Calculated properties

We ran HSE06 on an Al vacancy with added 2 H near the interface of amorphous Al2O3 on amorphous InGaZnO4 (1.8 Å into the amorphous Al2O3 from interface 1) (remark: one site in one model; not checked against measurements) and found that its binding energy (positive if bound) relative to 2 free H atoms (charge 0 before and after) is 10.35 eV, its binding energy (positive if bound) relative to 2 free H atoms (charge -1 before and after) is 10.30 eV and its binding energy (positive if bound) relative to 2 free H atoms (Fermi level at the VBM of amorphous InGaZnO4) is 11.06 eV.
When a titanium atom occupying a zirconium lattice site next to a lanthanum atom occupying a zirconium lattice site (TiZr–LaZr) in monoclinic ZrO2 (most stable configuration of each charge state) is calculated with r2SCAN (remark: not checked against measurements), the relaxation volume (charge -2, Fermi level at the valence band top) is 13.5 Å³ and the relaxation volume (charge -2, Fermi level at the conduction band bottom) is 13.3 Å³.